Calculated properties

crystal	space group	functional	electronic density of states near the Fermi level (within about 0.4 eV) [states/eV per atom]
NbMoS4	Pmmn	r2SCAN+D3(BJ)	0.481